amorphous Al2O3 film surface with an areal OH density of 7.2/nm², reaction O-H* + MoCl5 → O-MoCl4* + HCl, 1.11 nm² of surface per supercell / r2SCAN+rVV10 (remark: not checked against measurements; one patch of a glass that a learned potential made; the slab has a lower form) / reaction energy (from the separated reactants to the separated products, with the surface annealed) -1.70 eV
tetragonal (P42/nmc) ZrO2 with Al on 6.25% of the cation sites, Y on 6.25% of the cation sites and compensating vacancies on 3.12% of the O sites, stress-free, one quasi-random Zr28Al2Y2O62 cell / HSE06 on r2SCAN+rVV10 geometries (remark: not checked against measurements) / calculated band gap (counting any defect levels) 5.5 eV
amorphous InZnO_x (In/Zn = 1/2), O atom (neighbours Zn at 1.97 Å (which has 4 O), Zn at 2.02 Å (4 O), In at 2.17 Å (4 O), In at 2.34 Å (6 O); 2.89 Å from the defect) at an O vacancy (charge +1; the missing O was bonded to 2 In and 2 Zn; nearest metals In at 2.0 Å, Zn at 2.3 Å, Zn at 2.5 Å, In at 2.7 Å and Zn at 3.2 Å) / HSE06 on r2SCAN geometries (remark: a learned potential made the glass; it may ionize in a larger cell; this form is never the stable one in HSE06) / net s spin on the atom (in its PAW sphere) 0.008 electrons / net p spin on the atom (in its PAW sphere) 0.061 electrons
amorphous InGaZnO4 of low density (4.75 g/cm³), H atom (neighbours Ga at 1.64 Å (which has 3 O), Zn at 1.75 Å (3 O); nearest O at 2.87 and 2.92 Å) at an O vacancy holding one H (charge 0; as H on metal; the missing O was bonded to 1 In, 1 Ga and 1 Zn; nearest metals Zn at 1.7 Å, Ga at 1.9 Å, In at 2.8 Å, Ga at 3.2 Å and Zn at 3.7 Å) / r²SCAN (remark: not checked against measurements; a learned potential made the glass; it may ionize in a larger cell; this form is never the stable one in HSE06) / isotropic ¹H hyperfine coupling 22.2 MHz / principal ¹H hyperfine value (smallest in size) 17.9 MHz / principal ¹H hyperfine value (middle in size) 19.3 MHz / principal ¹H hyperfine value (largest in size) 29.4 MHz
Si0.5Ge0.5(100)-(2×1), with one H on each dimer atom, after replacing 1.6 H per nm² by Cl, 1.23 nm² cell / r2SCAN+rVV10 (remark: one random arrangement of the alloy; this method missed its lab check on level shifts) / shift of the vacuum level from the unmodified surface (against the potential deep in the slab) 0.36 eV
Mo vacancy in free-standing monolayer 2H-MoS2 under 2% biaxial tensile strain / HSE (remark: not checked against measurements) / formation energy when neutral (from bcc Mo) 7.52 eV / formation energy when neutral (Mo-rich) 7.52 eV / formation energy when neutral (S-rich) 4.64 eV
Cu2O in Pn-3m, Cl on O's site next to interstitial H, in its lowest form at each charge / r²SCAN (remark: the supercell may bias an open shell's anisotropy; not checked against measurements) / lowest principal value of the elastic dipole (positive if it expands the crystal) (charge -1, Fermi level at the valence band top) -7.0 eV / middle principal value of the elastic dipole (positive if it expands the crystal) (charge -1, Fermi level at the valence band top) -4.1 eV / highest principal value of the elastic dipole (positive if it expands the crystal) (charge -1, Fermi level at the valence band top) 0.4 eV
gas-phase dissociative ionization e⁻ + Si(SiMe3)F3 → SiF3⁺ + SiMe3 + 2 e⁻ / r2SCAN-D4//ωB97X-D3(BJ) (remark: not checked against measurements) / thermochemical threshold energy at 0 K 12.72 eV
hydroxylated anatase TiO2(001), with 4.7 terminal OH per nm², reaction O-H* + AlMe3 → O-AlMe2* + CH4 (first ligand exchange), 1.28 nm² cell / r2SCAN+rVV10 / zero-point correction to the activation barrier (from the adsorbed state) -0.10 eV / zero-point correction to the transition-state energy (relative to the separated reactants) -0.02 eV / zero-point correction to the adsorption energy before reaction 0.08 eV
the reaction SiI2N(C(CH3)(NCH3))(CH3)* → Me-amd* + SiI2* on Si-terminated NiSi2(111), Me-amd: N,N'-dimethylacetamidinate / harmonic transition-state theory on rev-vdW-DF2 (remark: this method missed its lab check on barriers; a reactant or product has no intact minimum) / log10 of the forward rate constant in s⁻¹ (200 °C) 5.8 / log10 of the forward rate constant in s⁻¹ (300 °C) 7.0 / log10 of the forward rate constant in s⁻¹ (400 °C) 7.9
F-for-O substitution in the Mo(110)/a-SiO2/Mo(110) stack (excess O: 1.8 nm⁻²), 3.2 Å from the electrode's outer plane at interface 1, in the amorphous SiO2, at a site bonded to 2 Mo + 1 Si, 8.9×10¹³ per cm² / HSE (remark: one site in one model; the defect moves or rebonds away from this site; includes another atom's leaving its site; includes a wider rearrangement of the stack; only its sign was checked against measurements) / shift of the electron barrier (positive if the effective work function rises) 0.35 eV
surface reaction between RuCl4* and BH2* giving RuCl3* and BH2Cl* on ruthenium (0001) / r2SCAN+rVV10//rev-vdW-DF2 (remark: the same calculation in rev-vdW-DF2 missed its lab check; further bonds break past the saddle; the top lies below the separated reactants or products) / activation barrier from the separately adsorbed reactants 0.51 eV
TaF5 adsorbate on a clean NiAl(110) substrate, not dissociated, surface concentration 1.08E14 cm-2 / r2SCAN+rVV10 (remark: this method missed its lab check; counts from the monomer, though the vapour can be largely dimers) / adsorption energy (negative if bound) -1.70 eV
a free-standing (-111) film of 8 cation layers cut from monoclinic (P21/c) Hf0.5Zr0.5O2, Hf and Zr in alternate planes, with 4 H2O taken up on each face per 44 Å² cell / one-shot HSE06 on r2SCAN+rVV10 orbitals and geometries (remark: not checked against measurements; some molecules are loosely bound and turn easily; sensitive to the arrangement of H; the k-mesh can miss a band edge) / electron affinity (from the bulk band edge, face with the higher vacuum level) 0.86 eV / electron affinity (from the bulk band edge, face with the lower vacuum level) 0.81 eV
TaBr + Cl channel of gas-phase TaClBr dissociation / r2SCAN-D4//ωB97X-D3(BJ) (remark: not checked against measurements; includes a large, rough spin-orbit shift; a ground state's spin is unsure) / bond dissociation energy at 0 K 5.48 eV
interstitial Na in OSG (SiCOH) (a quarter of bridging linkages CH2), charge state +1, averaged over the lowest-energy site in each cell / r²SCAN (remark: the glass is a bond-switching model) / Bader charge of Na 0.92 e / net spin moment 0 μB